First-principles data

At the r²SCAN level, Sc₄Ni₃Au (R3̄m, no. 166) shows an ε1 at 633 nm of -0.71 and an imaginary part of the dielectric constant at a wavelength of 633 nm of 7.0.